With OFR2, we obtain for In₅GaTe₈ [I4̄] (at 2 GPa) a calculated E_gap of 0.00 eV.

Calculations on Ta₃ReS₆Se₂ [Imm2] (+3% biaxial strain in the (010) plane, other dimensions held) with optB88-vdW yield a calculated E_gap of 0.00 eV.

Calculations on NaAlS₂ [R3̄m] with HSE06 yield a calculated E_gap of 1.97 eV.

Calculations on W2CrTe4Se2 [P3m1] (spins ferromagnetic) with HSE06 yield a calculated E_gap of 0.00 eV.

With rev-vdW-DF2, we obtain for C₁₆H₁₀O₄S₁₀ [P1̄] (at 2 GPa) (remark: doubtful: the cell isn't fully relaxed) a calculated E_gap of 0.54 eV.

With N12, we obtain for Sc4SSe5 [C2/m] a calculated E_gap of 0.00 eV.

With r²SCAN, we obtain for InGa₅B₂N₈ [R3m] a calculated E_gap of 1.22 eV.

With HISS+SOC, we obtain for LaPdCuZn [R3m] a calculated E_gap of 0.00 eV.

With HSE06, we obtain for Sr₄ZnCdSn₄O₂S₁₂ [P4̄] (on the lattice of Sr4ZnCdGe4O2S12) a calculated E_gap of 3.24 eV.

With r²SCAN, we obtain for TlScF6 [R-3] a calculated E_gap of 4.62 eV.

With HSE06, we obtain for PtPdAgIn [Pmmm] a calculated E_gap of 0.00 eV.

Calculations on Cs₃H₂F [P3̄m1] with evGW0@r2SCAN yield a calculated E_gap of 5.52 eV.

Calculations on CsKNaAs [P3̄m1] (on the lattice of CsKNaP) with r2SCAN-L yield a calculated E_gap of 0.39 eV.

Calculations on Ag₃NbS₂Se₂ [Cmm2] with vdW-DF-C09 yield a calculated E_gap of 1.47 eV.

With HSE06, we obtain for Pb2ZnSeTe2 [I4/mmm] a calculated E_gap of 0.48 eV.

With HSE12, we obtain for BeCd₂Te₂Se [Cm] a calculated E_gap of 1.91 eV.